Simulation summary

- tetragonal MnFeAl2 intermetallic (#119), neutral Al vacancy (V_Al) (site 1 of 2), 36-atom supercell: r²SCAN mean outward relaxation of the nearest neighbours around the defect -0.026 Å, largest displacement magnitude among host-lattice atoms 0.133 Å
- RuOsTe4 (P2/m), neutral Te-on-Os antisite, 24-atom cell: r²SCAN mean outward relaxation of the nearest neighbours around the defect 0.238 Å, largest displacement magnitude among host-lattice atoms 0.262 Å
- La3Se2S (P-3m1), neutral La vacancy (next to 6 Se), 24-atom cell: r²SCAN mean outward relaxation of the nearest neighbours around the defect 0.007 Å, largest displacement magnitude among host-lattice atoms 0.035 Å
- tetragonal FeRh2Co intermetallic (#119), neutral Co vacancy (V_Co), 32-atom supercell: GGA-PBEsol mean outward relaxation of the nearest neighbours around the defect -0.018 Å, largest displacement magnitude among host-lattice atoms 0.024 Å
- Mg3Y3CuZnGa (P3), neutral Mg vacancy, 27-atom cell: r²SCAN mean outward relaxation of the nearest neighbours around the defect 0.001 Å, largest displacement magnitude among host-lattice atoms 0.097 Å
- TiPtS3Se (Cm), neutral S vacancy (site 2 of 3), 36-atom cell: r2SCAN+D3(BJ) mean outward relaxation of the nearest neighbours around the defect 0.138 Å, largest displacement magnitude among host-lattice atoms 0.344 Å
- MgSn2O3 (Pmmn), neutral O vacancy (2-fold site), 24-atom cell: r2SCAN+D3(BJ) mean outward relaxation of the nearest neighbours around the defect -0.006 Å, largest displacement magnitude among host-lattice atoms 0.071 Å
- trigonal CaMgZn2Al2 intermetallic (#164), neutral Mg vacancy (V_Mg), 36-atom supercell: r²SCAN mean outward relaxation of the nearest neighbours around the defect -0.089 Å, largest displacement magnitude among host-lattice atoms 0.320 Å
- CrPt3 (I4/mmm), neutral Cr vacancy, 32-atom cell: GGA-PBEsol mean outward relaxation of the nearest neighbours around the defect -0.007 Å, largest displacement magnitude among host-lattice atoms 0.018 Å
- Hf2InC MAX phase, neutral Hf vacancy (V_Hf), 32-atom supercell: r²SCAN mean outward relaxation of the nearest neighbours around the defect 0.115 Å, largest displacement magnitude among host-lattice atoms 0.116 Å
- monoclinic titanium cobalt palladium arsenide (Ti3Co2Pd2As4) (#6), neutral Co vacancy (V_Co) (11-fold site), 33-atom supercell: r²SCAN mean outward relaxation of the nearest neighbours around the defect -0.026 Å, largest displacement magnitude among host-lattice atoms 0.139 Å
- tetragonal Ca4Zn3In intermetallic (#139), neutral Ca vacancy (V_Ca), 32-atom supercell: r²SCAN mean outward relaxation of the nearest neighbours around the defect -0.140 Å, largest displacement magnitude among host-lattice atoms 1.522 Å
- monoclinic Ga3Al3P4Sb2 (#8), neutral Al vacancy (V_Al) (site 3 of 3), 36-atom supercell: r²SCAN mean outward relaxation of the nearest neighbours around the defect -0.227 Å, largest displacement magnitude among host-lattice atoms 0.463 Å
- tetragonal V5B2Ge (#140), neutral vanadium vacancy (Vac_V) (14-fold site), 32-atom supercell: r²SCAN mean outward relaxation of the nearest neighbours around the defect -0.025 Å, largest displacement magnitude among host-lattice atoms 0.101 Å
- cubic rubidium cadmium nickel fluoride (Rb2CdNiF6) (#225), neutral Cd on the Ni site (Cd_Ni), 40-atom supercell: GGA-PBEsol (remark: not the ground state) mean outward relaxation of the nearest neighbours around the defect 0.122 Å, largest displacement magnitude among host-lattice atoms 0.372 Å
- tetragonal Ti2Ru3Ga intermetallic (#123), neutral Ti vacancy (V_Ti), 24-atom supercell: r²SCAN mean outward relaxation of the nearest neighbours around the defect -0.020 Å, largest displacement magnitude among host-lattice atoms 0.068 Å
- rhombohedral zirconium oxide (Zr4O) (#148), neutral O vacancy (V_O) (site 2 of 2), 30-atom supercell: r²SCAN mean outward relaxation of the nearest neighbours around the defect 0.008 Å, largest displacement magnitude among host-lattice atoms 0.051 Å
- tetragonal TaPd6Bi intermetallic (#123), neutral Pd vacancy (V_Pd) (next to 8 Pd and 4 Ta), 32-atom supercell: r²SCAN mean outward relaxation of the nearest neighbours around the defect -0.067 Å, largest displacement magnitude among host-lattice atoms 0.103 Å
- BaZnGa (P63/mmc), neutral Zn-on-Ga antisite, 24-atom cell: r²SCAN mean outward relaxation of the nearest neighbours around the defect 0.069 Å, largest displacement magnitude among host-lattice atoms 0.069 Å
- trigonal Li2BaMnV2O8 (#147), neutral Li vacancy (Vac_Li), 42-atom supercell: r²SCAN mean outward relaxation of the nearest neighbours around the defect 0.185 Å, largest displacement magnitude among host-lattice atoms 0.222 Å
- monoclinic Sb3O4Cl (#13), neutral Sb vacancy (V_Sb) (3-fold site), 32-atom supercell: r²SCAN mean outward relaxation of the nearest neighbours around the defect 0.309 Å, largest displacement magnitude among host-lattice atoms 1.319 Å
- LaRh2GaGe (I4mm), neutral Ga-on-Ge antisite, 25-atom cell: r²SCAN mean outward relaxation of the nearest neighbours around the defect 0.019 Å, largest displacement magnitude among host-lattice atoms 0.026 Å
- WMo3S2Se6 (Pm), neutral Se vacancy (site 2 of 6), 24-atom cell: r2SCAN+rVV10 mean outward relaxation of the nearest neighbours around the defect -0.047 Å, largest displacement magnitude among host-lattice atoms 0.072 Å
- tetragonal Au4Zn3In intermetallic (#123), neutral Au vacancy (V_Au), 32-atom supercell: r²SCAN mean outward relaxation of the nearest neighbours around the defect -0.075 Å, largest displacement magnitude among host-lattice atoms 0.357 Å
- Mg2Pt9Ni (P4/mmm), neutral Pt-on-Mg antisite, 48-atom cell: r²SCAN mean outward relaxation of the nearest neighbours around the defect 0.006 Å, largest displacement magnitude among host-lattice atoms 0.029 Å
- orthorhombic tantalum niobium molybdenum selenide (TaNb2MoSe8) (#25), neutral Se vacancy (V_Se) (site 1 of 4), 24-atom supercell: r2SCAN+rVV10 mean outward relaxation of the nearest neighbours around the defect 0.228 Å, largest displacement magnitude among host-lattice atoms 0.461 Å
- hexagonal Ta2CN (#187), neutral Ta vacancy (V_Ta), 36-atom supercell: r²SCAN mean outward relaxation of the nearest neighbours around the defect 0.131 Å, largest displacement magnitude among host-lattice atoms 0.170 Å
- tetragonal Ba2AgZn3Sn4 intermetallic (#115), neutral Sn on the Zn site (Sn_Zn) (4-fold site), 30-atom supercell: r²SCAN mean outward relaxation of the nearest neighbours around the defect 0.146 Å, largest displacement magnitude among host-lattice atoms 0.147 Å
- cubic sodium calcium iridium hydride (NaCaIrH6) (#216), neutral Na vacancy (V_Na), 72-atom supercell: r²SCAN mean outward relaxation of the nearest neighbours around the defect 0.081 Å, largest displacement magnitude among host-lattice atoms 0.083 Å
- MgCd2HgS4 (P3m1), neutral S-on-Hg antisite, 32-atom cell: r²SCAN mean outward relaxation of the nearest neighbours around the defect 0.141 Å, largest displacement magnitude among host-lattice atoms 1.673 Å
- orthorhombic ruthenium platinum nickel germanide (RuPt4NiGe4) (#38), neutral Ge vacancy (V_Ge) (next to 6 Pt and 1 Ru), 30-atom supercell: r²SCAN mean outward relaxation of the nearest neighbours around the defect -0.059 Å, largest displacement magnitude among host-lattice atoms 0.135 Å
- rhombohedral strontium niobium oxide (SrNbO3) (#167), neutral Nb vacancy (V_Nb), 40-atom supercell: r²SCAN mean outward relaxation of the nearest neighbours around the defect 0.187 Å, largest displacement magnitude among host-lattice atoms 0.519 Å